First-principles data

H2O* → OH* + H* on Mo(110) precovered with 6.2 I/nm², 1.12 nm² surface supercell by optB88-vdW//rev-vdW-DF2 (remark: the same calculation in rev-vdW-DF2 missed its lab check on clean surfaces' barriers; any barrier to entering the layer is left out) → energy of the activated complex relative to the reactant in the gas phase 0.14 eV
H-H bond scission in adsorbed H2 to give 2 H* on Ru(10-15) precovered by 14.8 H nm⁻², 1.35 nm² surface supercell by rev-vdW-DF2 (remark: this method missed its lab check on clean surfaces' barriers; the layer has a lower arrangement that the search missed) → energy of the activated complex relative to the reactant in the gas phase -0.27 eV, change in apparent activation energy relative to the clean surface, both measured from the gas phase 0.23 eV
the reaction (CH3)2NNH2* → N(CH3)2* + NH2* on Rh(111) precovered with 9.9 CO per nm², 1.01 nm² cell by r²SCAN+rVV10//rev-vdW-DF2 (remark: the same calculation in rev-vdW-DF2 missed its lab check on clean surfaces' barriers; the surface itself rearranges; the energy of spin polarization is rev-vdW-DF2's; the layer rearranges into a higher form than its reference, and a lower one may exist; any barrier to entering the layer is left out; the saddle is mainly another motion than the bond's breaking; the slab's lower magnetic state isn't used) → energy of the activated complex relative to the reactant in the gas phase -0.27 eV
the reaction O2* → 2 O* on Ir(111) precovered with 7.8 Cl per nm², 1.03 nm² cell by r²SCAN+rVV10//rev-vdW-DF2 (remark: the same calculation in rev-vdW-DF2 missed its lab check on clean surfaces' barriers; the layer rearranges into a higher form than its reference, and a lower one may exist; the search may have missed a lower arrangement of the layer; any barrier to entering the layer is left out) → energy of the activated complex relative to the reactant in the gas phase -0.51 eV